Calculated properties

[MACE-MPA-0 (machine-learned potential)] RbMoRuAs2 (space group I-4m2), (100) surface, 3.9 Å film: γ_surf = 0.89 J m-2
[DFT (r2SCAN)] AgTi3 (space group No. 221), (111) facet, 11.7 Å film: γ_surf = 1.85 J m-2
[DFT (PBEsol)] HfSiO4 (space group No. 65), (010) facet, 6.6 Å film (remark: doubtful: it includes the strain energy of another functional's geometry): γ_surf = 1.21 J m-2
[vdW-DF-C09] Al2AgCo (space group No. 123), (110) facet, 8.1 Å film (remark: doubtful: it includes the strain energy of another functional's geometry): γ_surf = 1.81 J m-2
[DFT (PBE)] SnGaCo2 (space group No. 123), (110) facet, 4.3 Å film: γ_surf = 1.00 J m-2
[DFT (r2SCAN)] SnPbSeTe (space group No. 160), (11-20) facet, 8.7 Å film (remark: doubtful: it includes the strain energy of another functional's geometry): γ_surf = 0.23 J m-2
[DFT (LDA)] Ge3Si2C (space group No. 44), (100) facet, 9.1 Å film: γ_surf = 1.26 J m-2
[DFT (PBEsol)] YHg (space group Pm-3m), (110) surface, 15.6 Å film: γ_surf = 1.03 J m-2
[DFT (r2SCAN)] LaSiGeTaO8 (space group No. 119), (100) facet, 10.4 Å film: γ_surf = 0.69 J m-2
[EAM (force field)] PbMg5 (space group No. 189), (10-10) facet, 19.3 Å film: γ_surf = 0.45 J m-2
[MACE-MPA-0 (machine-learned potential)] rock-salt LuS (space group Fm-3m), (110) surface, 9.4 Å film: γ_surf = 0.87 J m-2
[DFT (r2SCAN)] Ga2NAs (space group R3m), (11-20) surface, 3.6 Å film (remark: doubtful: it includes the strain energy of another functional's geometry): γ_surf = 0.23 J m-2
[MACE-MPA-0 (machine-learned potential)] GeTiO4 (space group P-421m), (100) surface, 6.8 Å film: γ_surf = 0.79 J m-2
[PET-OMat-S (machine-learned potential)] FeNi (space group No. 187), (11-20) facet, 4.9 Å film: γ_surf = 2.39 J m-2
[DFT (PBE)] Cu2BaAs2 (space group No. 139), (101) facet, 7.9 Å film (remark: doubtful: it includes the strain energy of another functional's geometry): γ_surf = 0.47 J m-2
[MACE-MPA-0 (machine-learned potential)] PtCoSi4 (space group No. 166), (11-20) facet, 7.8 Å film: γ_surf = 1.35 J m-2
[revPBE] TiHf3N2 (space group No. 38), (010) facet, 3.7 Å film (remark: doubtful: it includes the strain energy of another functional's geometry): γ_surf = 2.33 J m-2
[DFT (PBE)] HgCdAsI (space group No. 160), (11-20) facet, 9.2 Å film: γ_surf = 0.11 J m-2
[DFT (PBE)] SnAu2La2As (space group No. 187), (11-20) facet, 7.0 Å film: γ_surf = 0.81 J m-2
[DFT (PBEsol)] Fe2Mn (space group I4/mmm), (001) surface, 5.3 Å film (remark: doubtful): γ_surf = 3.20 J m-2
[DFT (PBE)] NiKS2 (space group No. 15), (001) facet, 5.1 Å film: γ_surf = 0.36 J m-2
[DFT (PBE)] Hf2VRh (space group P4/mmm), (110) surface, 4.5 Å film (remark: doubtful: it includes the strain energy of another functional's geometry): γ_surf = 1.81 J m-2
[DFT (PBEsol)] NiAs-type ZrTe (space group P63/mmc), (11-20) surface, 7.5 Å film (remark: doubtful: it includes the strain energy of another functional's geometry): γ_surf = 1.01 J m-2
[DFT (PBE)] tetragonal scheelite VBiO4, (001) facet, 8.7 Å film (remark: doubtful: it includes the strain energy of another functional's geometry): γ_surf = 0.46 J m-2